First-principles data

r²SCAN predicts that K2TlRhF6 (Fm-3m) has a mean net atomic charge of K from Bader analysis of 0.92 e, a mean net atomic charge of Tl from Bader analysis of 0.93 e, a mean net atomic charge of Rh from Bader analysis of 1.62 e and a mean net atomic charge of F from Bader analysis of -0.73 e.

r²SCAN predicts that rhombohedral TiAl$_3$Mg$_2$S$_8$ (R$\bar{3}$m, No. 166) has a mean net atomic charge of Mg from Bader analysis of 1.68 e, a mean net atomic charge of Al from Bader analysis of 2.37 e, a mean net atomic charge of Ti from Bader analysis of 1.75 e and a mean net atomic charge of S from Bader analysis of -1.53 e.

r²SCAN gives tetragonal ZnRh$_4$Ge$_2$ (P4/mmm, No. 123) a mean net atomic charge of Rh from Bader analysis of -0.38 e, a mean net atomic charge of Zn from Bader analysis of 0.56 e and a mean net atomic charge of Ge from Bader analysis of 0.48 e.

r²SCAN+rVV10 predicts that monoclinic C$_{16}$H$_{11}$NOS (Cc, No. 9) has a mean net atomic charge of C from Bader analysis of 0.10 e, a mean net atomic charge of H from Bader analysis of 0.07 e, a mean net atomic charge of O from Bader analysis of -1.18 e, a mean net atomic charge of N from Bader analysis of -1.29 e and a mean net atomic charge of S from Bader analysis of 0.17 e.

r²SCAN gives tetragonal CuTi$_{10}$Sb$_5$ (I422, No. 97) a mean net atomic charge of Ti from Bader analysis of 0.97 e, a mean net atomic charge of Cu from Bader analysis of -1.30 e and a mean net atomic charge of Sb from Bader analysis of -1.68 e.

r²SCAN+U gives LuWO4 (I41/a) a mean net atomic charge of Lu from Bader analysis of 2.28 e, a mean net atomic charge of W from Bader analysis of 2.77 e and a mean net atomic charge of O from Bader analysis of -1.26 e.

r²SCAN predicts that orthorhombic NiCuSbS$_4$ (Imma, No. 74) has a mean net atomic charge of Cu from Bader analysis of 0.60 e, a mean net atomic charge of Ni from Bader analysis of 0.86 e, a mean net atomic charge of Sb from Bader analysis of 1.65 e and a mean net atomic charge of S from Bader analysis of -0.78 e.

r²SCAN predicts that tetragonal Al$_2$Ni$_9$Zr (P4/mmm, No. 123) has a mean net atomic charge of Zr from Bader analysis of 1.56 e, a mean net atomic charge of Ni from Bader analysis of -0.62 e and a mean net atomic charge of Al from Bader analysis of 2.00 e.

r²SCAN+rVV10 gives K8PbTe6 (I-42m) a mean net atomic charge of K from Bader analysis of 0.77 e, a mean net atomic charge of Pb from Bader analysis of 0.62 e and a mean net atomic charge of Te from Bader analysis of -1.14 e.

r²SCAN gives orthorhombic Ga$_2$RhSc (Cmcm, No. 63) a mean net atomic charge of Sc from Bader analysis of 1.60 e, a mean net atomic charge of Rh from Bader analysis of -1.36 e and a mean net atomic charge of Ga from Bader analysis of -0.12 e.

r²SCAN predicts that rhombohedral HfCaO$_3$ (R$\bar{3}$c, No. 167) has a mean net atomic charge of Ca from Bader analysis of 1.61 e, a mean net atomic charge of Hf from Bader analysis of 2.69 e and a mean net atomic charge of O from Bader analysis of -1.43 e.

r²SCAN predicts that tetragonal Ir (P4$_2$/mnm, No. 136) has a mean net atomic charge of Ir from Bader analysis of 0.00 e.

r²SCAN+U predicts that tetragonal TaCr$_2$LaBa$_2$O$_8$ (P4/mmm, No. 123) has a mean net atomic charge of Ba from Bader analysis of 1.58 e, a mean net atomic charge of La from Bader analysis of 2.03 e, a mean net atomic charge of Cr from Bader analysis of 1.38 e, a mean net atomic charge of Ta from Bader analysis of 2.99 e and a mean net atomic charge of O from Bader analysis of -1.37 e.

r²SCAN predicts that tetragonal In$_4$AuPt (P4/mmm, No. 123) has a mean net atomic charge of Pt from Bader analysis of -1.35 e, a mean net atomic charge of Au from Bader analysis of -1.15 e and a mean net atomic charge of In from Bader analysis of 0.62 e.

r²SCAN+rVV10 predicts that triclinic C$_{18}$H$_{10}$FeN$_4$ (P$\bar{1}$, No. 2) has a mean net atomic charge of Fe from Bader analysis of 0.85 e, a mean net atomic charge of C from Bader analysis of 0.16 e, a mean net atomic charge of N from Bader analysis of -1.23 e and a mean net atomic charge of H from Bader analysis of 0.11 e.

r²SCAN+rVV10 predicts that RbLuMnTe3 (Cmcm) has a mean net atomic charge of Rb from Bader analysis of 0.80 e, a mean net atomic charge of Lu from Bader analysis of 1.81 e, a mean net atomic charge of Mn from Bader analysis of 0.88 e and a mean net atomic charge of Te from Bader analysis of -1.16 e.